Simulation summary

Q: What does r²SCAN give for fcc Rh Σ3(112)[1-10] symmetrical tilt grain boundary with F solute (one Rh atom replaced by solute per 0.71 nm² of GB, 0.6 Å from the boundary plane) (remark: this method missed its lab check)?
A: The segregation energy relative to a substitutional site in bulk Rh (negative = favorable segregation) is -0.69 eV.